Relaxed structures from a DFT study of S on C's site at the C core of the Lomer edge dislocation in SiC (F-43m)

They can include metastable forms and reference structures, such as a clean host or a free molecule. Learned potentials proposed many of the starting structures, and made any amorphous part.

The defect in the dipole's cell (C279SSi280, charge +1, net moment 1 μB), relaxed in r2SCAN:
560
Lattice="15.3561 -15.482 -1.5404 15.3562 15.482 1.5401 0 0 12.3218" pbc="T T T"
Si 15.326 -13.816 0
C 16.971 -12.725 0
C 13.925 -12.648 0
Si 15.748 -9.395 0
Si 18.824 -9.447 -0.001
Si 12.739 -9.313 0
Si 9.729 -9.202 0
C 20.425 -8.36 -0.002
C 14.277 -8.264 0
C 17.311 -8.307 -0.001
C 8.186 -8.195 0
C 11.27 -8.206 0
Si 6.65 -5.161 0
Si 9.725 -5.16 0
Si 12.731 -5.071 0
Si 15.722 -4.99 0
Si 18.798 -4.958 -0.004
Si 21.918 -4.917 -0.011
Si 25.112 -4.894 0.002
C 8.187 -4.176 0
C 5.179 -4.058 0
C 11.194 -4.058 0
C 14.159 -3.906 0
C 17.203 -3.862 0
C 20.313 -3.8 -0.005
C 26.767 -3.807 -0.012
C 23.499 -3.724 -0.023
Si 7.04 -1.039 0
Si 9.338 -1.039 0
Si 4.184 -0.676 0
Si 12.196 -0.677 0
Si 1.141 -0.579 -0.003
Si 15.244 -0.582 -0.001
Si 18.34 -0.515 -0.003
Si 28.769 -0.507 -0.015
Si 21.527 -0.361 -0.012
C 15.076 -14.903 1.541
Si 14.081 -11.554 1.542
Si 17.127 -11.631 1.541
C 18.759 -10.563 1.54
C 15.667 -10.488 1.54
C 12.681 -10.37 1.54
Si 8.186 -7.181 1.54
Si 11.271 -7.184 1.54
Si 14.284 -7.194 1.54
Si 17.318 -7.196 1.54
Si 20.421 -7.22 1.54
Si 23.533 -7.222 1.54
C 6.64 -6.176 1.54
C 9.733 -6.176 1.54
C 12.776 -6.118 1.54
C 15.783 -6.083 1.54
C 18.858 -6.08 1.54
C 21.972 -6.053 1.54
Si 8.188 -3.174 1.54
Si 5.255 -3.016 1.54
Si 11.122 -3.016 1.54
Si 14.032 -2.822 1.54
Si 17.07 -2.762 1.54
Si 23.132 -2.764 1.539
Si 27.078 -2.817 1.541
Si 20.177 -2.687 1.54
C 6.773 -2.047 1.54
C 9.602 -2.048 1.54
C 3.937 -1.756 1.54
C 12.441 -1.758 1.54
C 15.453 -1.67 1.54
C 18.527 -1.611 1.54
C 28.576 -1.605 1.54
C 21.683 -1.492 1.54
S 25.292 -1.483 1.541
Si 6.239 1.436 1.54
Si 10.141 1.434 1.54
Si 3.054 1.599 1.541
Si 13.326 1.597 1.54
Si 16.414 1.66 1.54
Si 19.436 1.755 1.54
Si 27.669 1.783 1.54
Si 22.258 2.086 1.54
Si 24.84 2.108 1.54
C 8.185 2.408 1.54
C 4.78 2.655 1.54
C 11.595 2.655 1.54
C 14.763 2.756 1.54
C 17.816 2.825 1.54
C 20.704 3.042 1.54
C 26.395 3.054 1.54
C 23.543 3.326 1.54
Si 6.618 5.941 1.54
Si 9.751 5.941 1.54
Si 12.904 6.036 1.54
Si 15.986 6.08 1.54
Si 18.994 6.161 1.54
Si 21.999 6.278 1.54
C 8.184 7.107 1.539
C 11.298 7.127 1.54
C 14.42 7.173 1.539
C 17.455 7.215 1.54
C 20.459 7.275 1.54
Si 19 10.409 1.54
Si 12.938 10.506 1.529
Si 16.011 10.487 1.538
C 14.527 11.62 1.538
C 17.572 11.576 1.54
Si 15.327 -13.814 3.085
C 16.973 -12.724 3.081
C 13.931 -12.641 3.086
Si 15.748 -9.394 3.081
Si 18.824 -9.447 3.082
Si 12.739 -9.313 3.081
Si 9.728 -9.201 3.081
C 20.425 -8.36 3.082
C 14.277 -8.263 3.081
C 17.311 -8.306 3.081
C 8.186 -8.195 3.08
C 11.27 -8.206 3.08
Si 6.65 -5.161 3.08
Si 9.725 -5.16 3.08
Si 12.731 -5.071 3.081
Si 15.722 -4.99 3.08
Si 18.798 -4.958 3.085
Si 21.918 -4.916 3.091
Si 25.113 -4.893 3.078
C 8.187 -4.176 3.08
C 5.179 -4.058 3.081
C 11.194 -4.058 3.08
C 14.159 -3.906 3.08
C 17.204 -3.862 3.08
C 20.313 -3.8 3.085
C 26.767 -3.807 3.093
C 23.499 -3.723 3.102
Si 7.04 -1.039 3.081
Si 9.338 -1.039 3.081
Si 4.184 -0.676 3.081
Si 12.196 -0.677 3.081
Si 1.142 -0.579 3.084
Si 15.244 -0.582 3.081
Si 18.341 -0.515 3.083
Si 28.769 -0.507 3.096
Si 21.527 -0.361 3.092
C 5.899 0.378 3.081
C 10.478 0.377 3.081
C 2.804 0.516 3.081
C 13.575 0.515 3.08
C 16.662 0.575 3.081
C 19.76 0.667 3.08
C 27.363 0.699 3.103
C 22.732 1.062 3.083
C 24.367 1.1 3.088
Si 8.187 3.574 3.081
Si 4.908 3.76 3.081
Si 11.467 3.759 3.08
Si 14.607 3.847 3.08
Si 17.657 3.915 3.081
Si 20.608 4.099 3.081
Si 26.484 4.113 3.083
Si 23.541 4.297 3.08
C 6.595 4.781 3.081
C 9.778 4.782 3.08
C 12.971 4.92 3.08
C 16.068 4.989 3.08
C 19.054 5.104 3.08
C 22.01 5.271 3.08
C 25.074 5.271 3.08
Si 11.298 8.268 3.081
Si 14.414 8.278 3.08
Si 17.448 8.282 3.08
Si 20.458 8.296 3.08
C 9.737 9.444 3.08
C 12.87 9.399 3.08
C 15.947 9.397 3.081
C 18.954 9.363 3.08
Si 14.685 12.716 3.08
Si 17.707 12.659 3.081
C 16.286 13.816 3.081
Si 25.635 -0.189 3.297
C 15.073 -14.903 4.622
Si 14.084 -11.551 4.626
Si 17.127 -11.63 4.622
C 18.76 -10.563 4.622
C 15.669 -10.486 4.622
C 12.682 -10.368 4.622
Si 8.186 -7.18 4.62
Si 11.271 -7.183 4.621
Si 14.286 -7.193 4.621
Si 17.32 -7.196 4.622
Si 20.423 -7.218 4.625
Si 23.538 -7.218 4.622
C 6.639 -6.176 4.621
C 9.733 -6.176 4.621
C 12.776 -6.117 4.621
C 15.785 -6.082 4.621
C 18.86 -6.081 4.623
C 21.975 -6.052 4.629
Si 8.188 -3.174 4.621
Si 5.253 -3.016 4.621
Si 11.123 -3.016 4.621
Si 14.037 -2.821 4.621
Si 17.088 -2.761 4.621
Si 20.236 -2.674 4.624
Si 26.855 -2.665 4.631
Si 23.514 -2.537 4.626
C 6.772 -2.048 4.621
C 9.603 -2.048 4.621
C 3.932 -1.757 4.621
C 12.444 -1.758 4.621
C 15.461 -1.67 4.621
C 18.553 -1.612 4.621
C 28.543 -1.608 4.623
C 21.761 -1.482 4.621
C 25.345 -1.465 4.642
Si 6.239 1.436 4.621
Si 10.141 1.434 4.621
Si 3.055 1.599 4.622
Si 13.326 1.597 4.621
Si 16.414 1.66 4.622
Si 19.434 1.756 4.623
Si 27.678 1.79 4.648
Si 22.253 2.087 4.625
Si 24.834 2.127 4.648
C 8.186 2.408 4.621
C 4.781 2.655 4.621
C 11.595 2.655 4.621
C 14.762 2.756 4.621
C 17.815 2.826 4.621
C 20.7 3.045 4.62
C 26.396 3.061 4.626
C 23.534 3.334 4.624
Si 6.618 5.941 4.621
Si 9.751 5.941 4.622
Si 12.904 6.036 4.621
Si 15.986 6.08 4.621
Si 18.994 6.161 4.621
Si 21.999 6.278 4.621
C 8.185 7.107 4.622
C 11.298 7.127 4.621
C 14.42 7.173 4.622
C 17.455 7.215 4.621
C 20.459 7.275 4.62
Si 19 10.409 4.621
Si 12.938 10.506 4.632
Si 16.012 10.487 4.623
C 14.528 11.62 4.623
C 17.572 11.576 4.621
Si 15.322 -13.815 6.161
C 16.971 -12.724 6.161
C 13.924 -12.645 6.161
Si 15.75 -9.392 6.162
Si 18.826 -9.446 6.163
Si 12.741 -9.31 6.161
Si 9.728 -9.199 6.161
C 20.427 -8.359 6.164
C 14.279 -8.261 6.161
C 17.313 -8.305 6.162
C 8.185 -8.193 6.161
C 11.27 -8.204 6.161
Si 6.649 -5.161 6.161
Si 9.725 -5.16 6.161
Si 12.733 -5.07 6.161
Si 15.728 -4.989 6.161
Si 18.814 -4.952 6.161
Si 21.956 -4.884 6.163
Si 25.12 -4.877 6.158
C 8.187 -4.176 6.161
C 5.178 -4.058 6.161
C 11.196 -4.058 6.161
C 14.163 -3.906 6.161
C 17.213 -3.861 6.161
C 20.335 -3.794 6.162
C 26.752 -3.789 6.16
C 23.541 -3.689 6.159
Si 7.039 -1.039 6.161
Si 9.338 -1.039 6.161
Si 4.182 -0.676 6.162
Si 12.197 -0.677 6.161
Si 1.134 -0.58 6.162
Si 15.247 -0.583 6.161
Si 18.349 -0.516 6.162
Si 28.749 -0.508 6.167
Si 21.542 -0.361 6.165
Si 25.553 -0.349 6.19
C 5.899 0.377 6.161
C 10.479 0.377 6.161
C 2.802 0.516 6.162
C 13.576 0.514 6.161
C 16.664 0.575 6.161
C 19.762 0.67 6.161
C 27.339 0.682 6.166
C 22.727 1.069 6.162
C 24.366 1.075 6.164
Si 8.187 3.575 6.161
Si 4.908 3.76 6.162
Si 11.467 3.759 6.161
Si 14.607 3.848 6.161
Si 17.656 3.915 6.161
Si 20.606 4.1 6.162
Si 26.484 4.116 6.167
Si 23.538 4.301 6.166
C 6.596 4.781 6.162
C 9.778 4.782 6.161
C 12.971 4.92 6.161
C 16.067 4.989 6.161
C 19.053 5.106 6.161
C 22.008 5.273 6.162
C 25.073 5.274 6.162
Si 11.295 8.271 6.162
Si 14.413 8.279 6.164
Si 17.447 8.282 6.162
Si 20.458 8.297 6.161
C 9.74 9.448 6.16
C 12.87 9.397 6.168
C 15.946 9.396 6.162
C 18.953 9.364 6.161
Si 14.651 12.721 6.165
Si 17.697 12.66 6.162
C 16.273 13.814 6.161
C 15.073 -14.903 7.701
Si 14.083 -11.552 7.697
Si 17.127 -11.631 7.7
C 18.759 -10.564 7.701
C 15.669 -10.486 7.7
C 12.682 -10.368 7.7
Si 8.186 -7.18 7.702
Si 11.272 -7.183 7.701
Si 14.287 -7.193 7.701
Si 17.323 -7.193 7.701
Si 20.431 -7.209 7.701
Si 23.542 -7.211 7.701
C 6.639 -6.176 7.702
C 9.733 -6.176 7.701
C 12.777 -6.117 7.701
C 15.787 -6.082 7.701
C 18.865 -6.077 7.701
C 21.987 -6.037 7.701
Si 8.188 -3.174 7.701
Si 5.252 -3.016 7.701
Si 11.124 -3.016 7.701
Si 14.039 -2.821 7.701
Si 17.092 -2.76 7.701
Si 20.249 -2.67 7.701
Si 26.842 -2.668 7.701
Si 23.531 -2.537 7.701
C 6.772 -2.048 7.701
C 9.603 -2.048 7.701
C 3.931 -1.758 7.701
C 12.445 -1.758 7.701
C 15.463 -1.671 7.701
C 18.557 -1.613 7.701
C 28.535 -1.609 7.701
C 21.768 -1.48 7.701
C 25.324 -1.479 7.701
Si 6.238 1.435 7.701
Si 10.141 1.434 7.701
Si 3.053 1.599 7.702
Si 13.327 1.596 7.701
Si 16.415 1.66 7.701
Si 19.436 1.757 7.701
Si 27.662 1.772 7.701
Si 22.253 2.089 7.701
Si 24.834 2.101 7.701
C 8.186 2.408 7.701
C 4.781 2.654 7.701
C 11.595 2.655 7.701
C 14.762 2.756 7.701
C 17.815 2.827 7.701
C 20.7 3.046 7.701
C 26.391 3.055 7.701
C 23.541 3.328 7.701
Si 6.62 5.942 7.702
Si 9.752 5.943 7.702
Si 12.903 6.037 7.702
Si 15.985 6.081 7.702
Si 18.993 6.161 7.702
Si 21.997 6.281 7.701
C 8.186 7.109 7.702
C 11.298 7.129 7.702
C 14.419 7.173 7.703
C 17.454 7.215 7.702
C 20.457 7.277 7.701
Si 18.998 10.41 7.702
Si 12.917 10.53 7.704
Si 16.004 10.491 7.702
C 14.52 11.621 7.702
C 17.568 11.576 7.701
Si 15.327 -13.815 9.237
C 16.972 -12.725 9.241
C 13.93 -12.642 9.237
Si 15.749 -9.394 9.241
Si 18.825 -9.446 9.24
Si 12.74 -9.313 9.24
Si 9.728 -9.201 9.241
C 20.427 -8.36 9.238
C 14.278 -8.263 9.241
C 17.312 -8.306 9.241
C 8.186 -8.195 9.242
C 11.27 -8.206 9.241
Si 6.649 -5.16 9.242
Si 9.725 -5.16 9.242
Si 12.733 -5.07 9.242
Si 15.728 -4.988 9.241
Si 18.813 -4.952 9.241
Si 21.955 -4.884 9.239
Si 25.12 -4.877 9.244
C 8.187 -4.176 9.242
C 5.178 -4.058 9.242
C 11.196 -4.058 9.241
C 14.163 -3.906 9.241
C 17.213 -3.861 9.241
C 20.335 -3.794 9.24
C 26.752 -3.79 9.242
C 23.541 -3.689 9.243
Si 7.039 -1.039 9.241
Si 9.338 -1.039 9.241
Si 4.182 -0.676 9.241
Si 12.197 -0.677 9.241
Si 1.134 -0.58 9.24
Si 15.247 -0.583 9.241
Si 18.349 -0.515 9.24
Si 28.748 -0.508 9.236
Si 21.542 -0.361 9.237
Si 25.553 -0.349 9.212
C 5.899 0.377 9.241
C 10.479 0.377 9.241
C 2.802 0.516 9.241
C 13.576 0.514 9.241
C 16.664 0.574 9.241
C 19.762 0.67 9.241
C 27.339 0.682 9.236
C 22.727 1.069 9.24
C 24.366 1.075 9.238
Si 8.187 3.575 9.241
Si 4.909 3.759 9.241
Si 11.467 3.759 9.241
Si 14.607 3.848 9.241
Si 17.656 3.915 9.241
Si 20.606 4.1 9.241
Si 26.484 4.116 9.235
Si 23.538 4.301 9.237
C 6.596 4.781 9.241
C 9.778 4.781 9.241
C 12.97 4.92 9.241
C 16.068 4.989 9.241
C 19.053 5.105 9.242
C 22.008 5.274 9.24
C 25.073 5.274 9.24
Si 11.295 8.276 9.241
Si 14.408 8.284 9.241
Si 17.445 8.284 9.242
Si 20.457 8.297 9.242
C 12.865 9.406 9.242
C 15.944 9.398 9.242
C 18.952 9.364 9.242
C 9.742 9.451 9.241
Si 14.642 12.723 9.241
Si 17.695 12.661 9.242
C 16.27 13.814 9.242
C 15.076 -14.903 10.781
Si 14.082 -11.554 10.78
Si 17.127 -11.631 10.781
C 18.759 -10.564 10.781
C 15.667 -10.488 10.781
C 12.681 -10.37 10.781
Si 8.186 -7.181 10.782
Si 11.271 -7.184 10.781
Si 14.285 -7.194 10.781
Si 17.319 -7.196 10.78
Si 20.422 -7.218 10.776
Si 23.538 -7.218 10.78
C 6.64 -6.176 10.782
C 9.733 -6.176 10.782
C 12.776 -6.118 10.781
C 15.785 -6.083 10.781
C 18.86 -6.082 10.779
C 21.973 -6.053 10.773
Si 8.188 -3.173 10.782
Si 5.253 -3.016 10.782
Si 11.123 -3.016 10.782
Si 14.037 -2.821 10.781
Si 17.088 -2.761 10.781
Si 20.236 -2.674 10.778
Si 26.855 -2.665 10.771
Si 23.514 -2.538 10.776
C 6.772 -2.048 10.782
C 9.603 -2.048 10.782
C 3.932 -1.757 10.782
C 12.444 -1.758 10.782
C 15.461 -1.67 10.781
C 18.553 -1.612 10.781
C 28.542 -1.608 10.78
C 21.761 -1.482 10.781
C 25.344 -1.465 10.761
Si 6.239 1.435 10.781
Si 10.141 1.434 10.781
Si 3.054 1.599 10.781
Si 13.326 1.597 10.781
Si 16.414 1.66 10.781
Si 19.434 1.756 10.779
Si 27.677 1.79 10.755
Si 22.253 2.087 10.777
Si 24.834 2.127 10.754
C 8.186 2.408 10.782
C 4.781 2.654 10.782
C 11.595 2.655 10.781
C 14.762 2.756 10.781
C 17.815 2.826 10.781
C 20.7 3.045 10.782
C 26.396 3.061 10.776
C 23.534 3.334 10.778
Si 6.62 5.942 10.781
Si 9.752 5.942 10.781
Si 12.903 6.037 10.781
Si 15.985 6.08 10.781
Si 18.993 6.161 10.782
Si 21.999 6.278 10.782
C 8.186 7.109 10.78
C 11.298 7.128 10.781
C 14.419 7.173 10.78
C 17.455 7.215 10.781
C 20.459 7.275 10.782
Si 18.998 10.41 10.782
Si 12.917 10.53 10.778
Si 16.004 10.491 10.781
C 14.52 11.621 10.781
C 17.568 11.576 10.782
Si 25.633 -0.19 12.105
C 5.899 0.378 12.322
C 10.478 0.377 12.322
C 2.803 0.516 12.322
C 13.575 0.515 12.321
C 16.662 0.575 12.321
C 19.76 0.667 12.322
C 27.363 0.699 12.299
C 22.732 1.062 12.319
C 24.366 1.1 12.314
Si 8.187 3.574 12.322
Si 4.908 3.76 12.321
Si 11.467 3.759 12.321
Si 14.607 3.848 12.321
Si 17.657 3.915 12.321
Si 20.608 4.099 12.322
Si 26.484 4.113 12.319
Si 23.541 4.297 12.322
C 6.595 4.781 12.321
C 9.778 4.781 12.321
C 12.971 4.92 12.321
C 16.068 4.989 12.321
C 19.054 5.104 12.322
C 22.01 5.271 12.322
C 25.074 5.271 12.322
Si 11.294 8.27 12.321
Si 14.413 8.279 12.319
Si 17.447 8.283 12.321
Si 20.458 8.296 12.322
C 9.739 9.448 12.323
C 12.869 9.397 12.315
C 15.946 9.396 12.321
C 18.953 9.364 12.322
Si 14.651 12.721 12.318
Si 17.697 12.66 12.321
C 16.273 13.814 12.322
